Calculated properties

Compound, Space group, Method, Result
CuZr5Sb3, "P63/mcm, No. 193", r²SCAN, Zr 4d contribution to N(EF) in states per eV per Zr atom 0.71; Cu 3d contribution to N(EF) in states per eV per Cu atom 0.14; Sb 5s contribution to N(EF) in states per eV per Sb atom 0.007; Sb 5p contribution to N(EF) in states per eV per Sb atom 0.067
CaBi2TeO8, Cmmm, r²SCAN, Ca 3d contribution to N(EF) in states per eV per Ca atom 0.014; Bi 6s contribution to N(EF) in states per eV per Bi atom 0.20; Bi 6p contribution to N(EF) in states per eV per Bi atom 0.013; Te 5s contribution to N(EF) in states per eV per Te atom 0.011; Te 5p contribution to N(EF) in states per eV per Te atom 0.026; O 2p contribution to N(EF) in states per eV per O atom 0.13
BiSn2InAu4, "I4/mmm, No. 139", r²SCAN, Bi 6p contribution to N(EF) in states per eV per Bi atom 0.55
GaNiIr2, "P4/mmm, No. 123", r²SCAN, Ir 5d contribution to N(EF) in states per eV per Ir atom 0.61; Ni 3d contribution to N(EF) in states per eV per Ni atom 0.89; Ga 4s contribution to N(EF) in states per eV per Ga atom 0.017; Ga 4p contribution to N(EF) in states per eV per Ga atom 0.043
NiCo4Zr, "F-43m, No. 216", r²SCAN, Zr 4d contribution to N(EF) in states per eV per Zr atom 0.60; Co 3d contribution to N(EF) in states per eV per Co atom 1.13; Ni 3d contribution to N(EF) in states per eV per Ni atom 1.22
Ca3Rh2P3, Cmcm, r²SCAN, Ca 3d contribution to N(EF) in states per eV per Ca atom 0.18; Rh 4d contribution to N(EF) in states per eV per Rh atom 0.57; P 3p contribution to N(EF) in states per eV per P atom 0.28
NiPt2F11, Ibam, r²SCAN+U+rVV10, Ni 3d contribution to N(EF) in states per eV per Ni atom 0.047; Pt 5d contribution to N(EF) in states per eV per Pt atom 2.01; F 2p contribution to N(EF) in states per eV per F atom 0.43
Cu3Ni, "I4/mmm, No. 139", r²SCAN, Ni 3d contribution to N(EF) in states per eV per Ni atom 0.56; Cu 3d contribution to N(EF) in states per eV per Cu atom 0.10
Zn5SrBa, "Pnma, No. 62", r²SCAN, Ba 5d contribution to N(EF) in states per eV per Ba atom 0.71; Sr 4d contribution to N(EF) in states per eV per Sr atom 0.71; Zn 3d contribution to N(EF) in states per eV per Zn atom 0.006
RhCu5Br12, "C2/m, No. 12", r²SCAN+U+rVV10, Cu 3d contribution to N(EF) in states per eV per Cu atom 0.36; Rh 4d contribution to N(EF) in states per eV per Rh atom 0.10; Br 4p contribution to N(EF) in states per eV per Br atom 0.14
SnAgTe2, "R-3m, No. 166", r²SCAN+rVV10, Ag 4d contribution to N(EF) in states per eV per Ag atom 0.052; Sn 5s contribution to N(EF) in states per eV per Sn atom 0.17; Sn 5p contribution to N(EF) in states per eV per Sn atom 0.082; Te 5s contribution to N(EF) in states per eV per Te atom 0.011; Te 5p contribution to N(EF) in states per eV per Te atom 0.24
CuMnIrS4, Imma, r²SCAN, Cu 3d contribution to N(EF) in states per eV per Cu atom 0.17; Mn 3d contribution to N(EF) in states per eV per Mn atom 0.20; Ir 5d contribution to N(EF) in states per eV per Ir atom 0.28; S 3p contribution to N(EF) in states per eV per S atom 0.17
YCo4Ge6, I-42m, r²SCAN, Y 4d contribution to N(EF) in states per eV per Y atom 0.28; Co 3d contribution to N(EF) in states per eV per Co atom 0.67; Ge 4s contribution to N(EF) in states per eV per Ge atom 0.025; Ge 4p contribution to N(EF) in states per eV per Ge atom 0.20
Ga3CuLa4, "P4/mmm, No. 123", r²SCAN, La 5d contribution to N(EF) in states per eV per La atom 0.81; La 4f contribution to N(EF) in states per eV per La atom 0.094; Cu 3d contribution to N(EF) in states per eV per Cu atom 0.14; Ga 4s contribution to N(EF) in states per eV per Ga atom 0.033; Ga 4p contribution to N(EF) in states per eV per Ga atom 0.40
IrLa3S2, "I4/mmm, No. 139", r²SCAN+rVV10, La 5d contribution to N(EF) in states per eV per La atom 0.85; La 4f contribution to N(EF) in states per eV per La atom 0.11; Ir 5d contribution to N(EF) in states per eV per Ir atom 0.19; S 3p contribution to N(EF) in states per eV per S atom 0.052
Rh5NbHf2, "Pbam, No. 55", r²SCAN, Hf 5d contribution to N(EF) in states per eV per Hf atom 0.21; Nb 4d contribution to N(EF) in states per eV per Nb atom 0.68; Rh 4d contribution to N(EF) in states per eV per Rh atom 0.31
Ru5Nb2B2Sb, "P4/mbm, No. 127", r²SCAN, Nb 4d contribution to N(EF) in states per eV per Nb atom 0.41; Ru 4d contribution to N(EF) in states per eV per Ru atom 0.18; B 2p contribution to N(EF) in states per eV per B atom 0.045; Sb 5s contribution to N(EF) in states per eV per Sb atom 0.007; Sb 5p contribution to N(EF) in states per eV per Sb atom 0.024
Cu2YLa2, "P4/mbm, No. 127", r²SCAN, La 5d contribution to N(EF) in states per eV per La atom 1.27; La 4f contribution to N(EF) in states per eV per La atom 0.13; Y 4d contribution to N(EF) in states per eV per Y atom 1.03; Cu 3d contribution to N(EF) in states per eV per Cu atom 0.078
AlCoMn2, "F-43m, No. 216", r²SCAN, Mn 3d contribution to N(EF) in states per eV per Mn atom 0.29; Co 3d contribution to N(EF) in states per eV per Co atom 0.18; Al 3p contribution to N(EF) in states per eV per Al atom 0.052
IrEu2LiO6, "P21/c, No. 14", r²SCAN, Eu 5d contribution to N(EF) in states per eV per Eu atom 0.053; Eu 4f contribution to N(EF) in states per eV per Eu atom 2.52; Ir 5d contribution to N(EF) in states per eV per Ir atom 0.74; O 2p contribution to N(EF) in states per eV per O atom 0.14
CuP2, C2/c, r²SCAN, Cu 3d contribution to N(EF) in states per eV per Cu atom 0.21; P 3p contribution to N(EF) in states per eV per P atom 0.32
Ag2Sb3Te3Se2, I4/mmm, r²SCAN+rVV10, Ag 4d contribution to N(EF) in states per eV per Ag atom 0.045; Sb 5s contribution to N(EF) in states per eV per Sb atom 0.023; Sb 5p contribution to N(EF) in states per eV per Sb atom 0.59; Te 5s contribution to N(EF) in states per eV per Te atom 0.061; Te 5p contribution to N(EF) in states per eV per Te atom 0.16; Se 4p contribution to N(EF) in states per eV per Se atom 0.16
Zr5Sc5Sb6, "Amm2, No. 38", r²SCAN, Sc 3d contribution to N(EF) in states per eV per Sc atom 0.58; Zr 4d contribution to N(EF) in states per eV per Zr atom 0.78; Sb 5s contribution to N(EF) in states per eV per Sb atom 0.008; Sb 5p contribution to N(EF) in states per eV per Sb atom 0.077
AuAgPdFe, "P4mm, No. 99", r²SCAN, Fe 3d contribution to N(EF) in states per eV per Fe atom 1.06; Pd 4d contribution to N(EF) in states per eV per Pd atom 0.27; Ag 4d contribution to N(EF) in states per eV per Ag atom 0.051; Au 5d contribution to N(EF) in states per eV per Au atom 0.10